{"compound": "CaGe2As2", "space_group": "P42mc", "method": "HSE06", "calculated direct band gap [eV]": 0.51, "calculated electronic band gap E_g with SOC included [eV]": 0.20, "calculated min. direct gap (incl. SOC) [eV]": 0.52}
{"compound": "Rb2Sn(PO4)2", "space_group": "P-3", "method": "HSE06", "calculated direct band gap [eV]": 5.85, "calculated electronic band gap E_g with SOC included [eV]": 5.84, "calculated min. direct gap (incl. SOC) [eV]": 5.84}
{"compound": "MnSbO4", "space_group": "Pbcn", "method": "r2SCAN+U", "calculated direct band gap [eV]": 0.78, "calculated electronic band gap E_g with SOC included [eV]": 0.78}
{"compound": "KPr(SeO4)2", "space_group": "P21/c", "method": "HSE06", "remark": "4f levels left out", "calculated direct band gap [eV]": 5.88}
{"compound": "CuC3N2H4Cl3", "space_group": "P-1", "method": "HSE06", "calculated direct band gap [eV]": 2.94}
{"compound": "C10H17NO6", "space_group": "P21", "method": "r2SCAN+rVV10", "calculated direct band gap [eV]": 5.11}
{"compound": "Na2In2SiS6", "space_group": "Cc", "method": "r2SCAN", "calculated direct band gap [eV]": 2.85, "lab value": "band gap = 3.27 eV (monoclinic)"}
{"compound": "C10H10N4O3", "space_group": "C2", "method": "HSE06", "calculated direct band gap [eV]": 3.55, "calculated electronic band gap E_g with SOC included [eV]": 3.43}
{"compound": "YFeCrO5", "space_group": "P21/c", "method": "HSE06", "calculated direct band gap [eV]": 2.33}
{"compound": "CsSrBr2Cl", "space_group": "P4/mbm", "method": "HSE06", "calculated direct band gap [eV]": 5.92, "calculated electronic band gap E_g with SOC included [eV]": 5.75, "calculated min. direct gap (incl. SOC) [eV]": 5.75}
{"compound": "Cr2AmF12", "space_group": "P-1", "method": "HSE06", "calculated direct band gap [eV]": 1.90}
{"compound": "Rb3CeU2Se6", "space_group": "C2/m", "method": "HSE06", "calculated direct band gap [eV]": 1.04}
{"compound": "K2PdTe2", "space_group": "Immm", "method": "HSE06", "calculated direct band gap [eV]": 1.93, "calculated electronic band gap E_g with SOC included [eV]": 0.78, "calculated min. direct gap (incl. SOC) [eV]": 1.85}
{"compound": "Li2Ba3Si2", "space_group": "Pbcm", "method": "HSE06", "calculated direct band gap [eV]": 0.65, "calculated electronic band gap E_g with SOC included [eV]": 0.56}
{"compound": "Rb2FeBr4", "space_group": "P-1", "method": "HSE06", "calculated direct band gap [eV]": 3.58}
{"compound": "BaFe2(P2O7)2", "space_group": "C2/c", "method": "HSE06", "calculated direct band gap [eV]": 3.95}
{"compound": "CH5N3", "space_group": "P212121", "method": "HSE06", "calculated direct band gap [eV]": 5.99, "calculated electronic band gap E_g with SOC included [eV]": 5.93}
{"compound": "C11H15Cl2NO6", "space_group": "P-1", "method": "r2SCAN+rVV10", "calculated direct band gap [eV]": 1.60}
{"compound": "CsIn2AcBr6", "space_group": "R3", "method": "HSE06", "calculated direct band gap [eV]": 4.06, "calculated electronic band gap E_g with SOC included [eV]": 3.79, "calculated min. direct gap (incl. SOC) [eV]": 3.96}
{"compound": "FrK2I3", "space_group": "P-3m1", "method": "HSE06", "calculated direct band gap [eV]": 4.69, "calculated electronic band gap E_g with SOC included [eV]": 4.34, "calculated min. direct gap (incl. SOC) [eV]": 4.34}
{"compound": "Rb2Cd2PdBr8", "space_group": "C2/m", "method": "HSE06", "calculated direct band gap [eV]": 2.88, "calculated electronic band gap E_g with SOC included [eV]": 2.81}
{"compound": "Eu2VSbO7", "space_group": "Ima2", "method": "HSE06", "calculated direct band gap [eV]": 0.21}
{"compound": "La3CmO7", "space_group": "Cmcm", "method": "HSE06", "calculated direct band gap [eV]": 1.19, "calculated electronic band gap E_g with SOC included [eV]": 1.18}
{"compound": "RbZn4Sb3O12", "space_group": "R3", "method": "HSE06", "calculated direct band gap [eV]": 3.85, "calculated electronic band gap E_g with SOC included [eV]": 3.65, "calculated min. direct gap (incl. SOC) [eV]": 3.85}